DFT results

Calculations on the gas-phase dissociation VCl3(NHMe)⁺ → VCl2(NHMe) + Cl⁺ with ωB97M-V//ωB97X-D3(BJ) (remark: not checked against measurements; the double hybrid and the other functionals disagree; the ion is at best metastable) yield a dissociation energy at 0 K of 7.46 eV.
Calculations on the aqueous reaction SiF2(NH2)(N(SiH3)2) + H2O → SiF2(OH)(NH2) + SiH3(NHSiH3) (undissociated molecules at 1 mol/L in pure water, no explicit solvent) with LC-ωPBE-D3(BJ)/SMD//B3LYP-D4 (remark: checked against only a few measurements) yield a Gibbs energy of reaction at 25 °C of -35.8 kJ/mol.
Calculations on the aqueous cleavage of the Si-Si bond of Si(AsH2)(SiH3)(OH)-SiH3 (a cluster model of silicon with arsenic) by HF (3 further explicit waters, etchant at 1 mol/L, associative path) with ωB97M-V/SMD//B3LYP-D4 (remark: this method missed its lab check) yield a gas-phase electronic part of the Gibbs energy barrier at 25 °C of 73.1 kJ/mol, a continuum solvation part of the Gibbs energy barrier at 25 °C of -37.7 kJ/mol, a zero-point part of the Gibbs energy barrier at 25 °C of 6.2 kJ/mol, a thermal enthalpy part of the Gibbs energy barrier at 25 °C of -0.6 kJ/mol and an entropic (-TΔS) part of the Gibbs energy barrier at 25 °C of 53.5 kJ/mol.
Calculations on one Mo atom on free-standing graphene bearing a double vacancy with 4 rim substitutions alternating between N and O with RPBE on r2SCAN+rVV10 geometries (remark: the same calculation in r2SCAN+rVV10 missed its lab check; a lower state that displaces an atom of the sheet isn't counted) yield a binding energy (at its deepest site, against the free atom, positive if bound) of 3.44 eV and an energy relative to an adatom on the pristine sheet (at its deepest site) of -3.61 eV.
With transition-state theory on CCSD(T)//PBE0-D3(BJ), we obtain for the gas-phase reaction SnCl3(O2CH) → SnHCl3 + CO2 (remark: not checked against measurements) a log10 of the high-pressure rate constant in s⁻¹ (200 °C) of -6.8, a log10 of the high-pressure rate constant in s⁻¹ (300 °C) of -3.3 and a log10 of the high-pressure rate constant in s⁻¹ (400 °C) of -0.8.
With LAK on r2SCAN geometries, we obtain for Sb-doped 3C-SiC (F-43m, 4.5×10²⁰ cm⁻³, 0.926% of Si sites substituted) (periodic charge-neutral doping, pristine r2SCAN lattice constants, SOC not included) (remark: not checked against measurements) a Fermi level above the conduction band edge (undoped host with as many electrons in rigid bands) of 0.295 eV and a density of states at the Fermi level (undoped host with as many electrons in rigid bands) of 2.4e+21 per eV per cm³.
With rev-vdW-DF2 with HSE06 band edges, we obtain for Sn on Y's site in YAG (Y3Al5O12) (Ia-3d) (with the pure elements as reservoirs) (remark: not checked against measurements) a formation energy with Fermi level in mid gap of 6.44 eV and a most stable charge with Fermi level in mid gap of 1 e.
With rev-vdW-DF2, we obtain for CH3NH(ads) → CH3N(ads) + H(ads) on the Ru(10-15) surface (remark: this method missed its lab check) an activation barrier from the adsorbed reactant of 0.95 eV.
With PBE0-D3(BJ)//ωB97X-D3(BJ), we obtain for the gas-phase dissociative electron attachment e⁻ + PH(OMe) → PH⁻ + OCH3 (remark: not checked against measurements) a thermochemical threshold energy at 0 K of 2.24 eV.
With LAK on r2SCAN geometries, we obtain for an In atom (bonded to 5 O; 3.40 Å from the defect) at interstitial H (charge -1; as H on metal; nearest metals Zn at 1.7 Å, Ga at 1.8 Å, In at 2.6 Å, Ga at 3.2 Å and Zn at 3.2 Å) in amorphous phase of In-Ga-Zn-O with 3:1:2 cation stoichiometry (remark: such values missed their lab check, which had only other elements; a learned potential made the glass; usually not the lowest form at this charge) a quadrupole coupling C_Q of ¹¹⁵In of -292 MHz.
With ωB97M-V//PBE0-D3(BJ), we obtain for the gas-phase reaction SnH2(PH3) → SnH2 + PH3 (remark: not checked against measurements) a bond dissociation enthalpy at 298 K of 58.8 kJ/mol, a Gibbs energy of reaction at 298 K and 1 bar of 22 kJ/mol, a Gibbs energy of reaction at 500 K and 1 bar of -3 kJ/mol and a Gibbs energy of reaction at 700 K and 1 bar of -27 kJ/mol.
With DFT (PBEsol), we obtain for Be-substituted rocksalt MgO (2 Be_Mg per 16-f.u. cell) (single SQS, (111) film under -1% biaxial strain, space group P1, pseudocubic axes a ≤ b ≤ c) (remark: the same calculation in PBEsol on the r2SCAN+rVV10 structure missed its lab check) an optical permittivity along a of 3.19, an optical permittivity along b of 3.19 and an optical permittivity along c of 3.21.